DFT results

(110)-oriented B1 PbSe surface, 10.9-Å-thick slab
functional: DFT (PBEsol)
IP: 4.5 eV

(100)-oriented tetragonal Cu1 La1 O1 Se1 surface in P4/nmm, no. 129, 6.0-Å-thick slab
functional: LAK
IP: 3.3 eV

Mg2Ti3O8 in C2/m, (100) surface, 9.7 Å film
functional: DFT (PBEsol)
IP: 6.2 eV

Ga2 In1 Te3, ultrathin sheet
functional: HSE03
IP: 5.6 eV

Hf4ZrSe10 in C2/m, sheet, 2 layers
functional: PBE+D3(BJ)
IP: 5.5 eV

(110)-oriented rock-salt CaSe surface, 6.3-Å-thick slab
functional: revTPSS
IP: 4.0 eV

(010)-oriented monoclinic ordered Mg₀.₂₅Cd₀.₇₅S₀.₅Se₀.₅ surface in Cm, no. 8, 8.4-Å-thick slab
functional: PBEsol+D3
IP: 6.1 eV

rhombohedral Ag2 Cl6 Re1 in R3̄, no. 148, ultrathin sheet, layer number N = 1
functional: HSE06@PBE
IP: 7.3 eV

Al1 Ga1 In4 Se3 Te3, ultrathin sheet
functional: HSE06@PBE
remark: doubtful
IP: 5.9 eV

NaSnP in P63mc, (11-20) surface, 9.8 Å film
functional: TPSS
IP: 3.7 eV

zinc-blende SiGe in F-43m, (110) surface, 7.9 Å film, hydrogen-capped
functional: PBE+D2
IP: 4.6 eV

(110)-oriented tetragonal Pb1 Se5 Sn4 surface in I4/mmm, no. 139, 6.0-Å-thick slab
functional: HSE03
IP: 4.3 eV

(100)-oriented orthorhombic O2 Si1 surface in Pna2₁, no. 33, 12.7-Å-thick slab
functional: DFT-LDA
IP: 7.2 eV
measured: O2 Si1 (amorphous): ionisation energy 9.4 eV

(010)-oriented orthorhombic Al2 As3 In1 surface in Imm2, no. 44, 6.2-Å-thick slab
functional: HSEsol
IP: 5.6 eV

CaAl2PbSi in P3m1, (11-20) surface, 8.7 Å film
functional: DFT (PBE)
IP: 3.7 eV

(010)-oriented orthorhombic O5 Ta2 surface in Pmmn, no. 59, 6.5-Å-thick slab
functional: rev-vdW-DF2
IP: 5.8 eV